DFT results

Q: What does r²SCAN+rVV10 give for B3N3H3Br3 (Pnma, orthorhombic)?
A: The average B Bader charge is 2.16 e, the average N Bader charge is -1.96 e, the average H Bader charge is 0.45 e and the average Br Bader charge is -0.65 e.

Task: estimate the r²SCAN shifted to the HSE06 gap result for ZrCrRuAl (F-43m).
Answer: n∞ 5.12, ε∞ 26.2, index of refraction at 589 nm 5.54, threshold energy for direct absorption of 1 per micrometer 0.68 eV, calculated E_onset − Eg 0.01 eV and threshold energy for direct absorption of 10 per micrometer 1.07 eV

Q: What does r2SCAN give for Zr5TaC6 (C2/m)?
A: The ħω_p (intraband, unscreened) is 4.46 eV, the lowest bare plasma energy over all polarisations is 4.36 eV, the lowest-energy plasmon is 16.48 eV, the absorptance averaged over the solar spectrum in the opaque limit is 55 %, the luminous transmittance T_lum for a 10 nm thin film is 33 % and the hyperbolic bandwidth is 0.00 eV.

Q: What does r2SCAN give for YNiIrSi2 (I-4m2)?
A: The average Y Bader charge is 1.75 e, the average Ni Bader charge is -0.29 e, the average Ir Bader charge is -2.07 e and the average Si Bader charge is 0.30 e.

Q: What does r²SCAN+rVV10 give for RbMnPaSe4 (P21/m, monoclinic)?
A: The volume per atom is 28.6 Å³/atom.

Task: estimate the r2SCAN result for TbPd2Ge (Pnma, orthorhombic).
Answer: average Tb Bader charge 1.65 e, average Pd Bader charge -0.75 e and average Ge Bader charge -0.16 e

Task: estimate the r²SCAN shifted to the HSE06 gap result for CaAgF5 (P-1, triclinic).
Answer: calculated E_onset − Eg 0.02 eV, threshold energy for direct absorption of 10 per micrometer 2.23 eV, direct optical absorption coefficient α at λ = 589 nm 0.00 per μm and photovoltaic efficiency limit of a 0.5 μm film from direct optical transitions 17.3 %

Task: estimate the r2SCAN result for CrSi4P4 (P1, triclinic).
Answer: elastic stiffness constant C24 25.3 GPa, elastic stiffness constant C25 -14.9 GPa, elastic stiffness constant C26 -7.1 GPa, elastic stiffness constant C34 -9.5 GPa, elastic stiffness constant C35 16.1 GPa and elastic stiffness constant C36 4.9 GPa